First-principles data

GGA-PBEsol predicts that Zr4CN3 (space group C2/m) has a Hill shear modulus of 155.2 GPa, a Hill-averaged Young's modulus of 386.7 GPa and a Poisson's ratio from the Hill-averaged bulk and shear moduli of 0.246.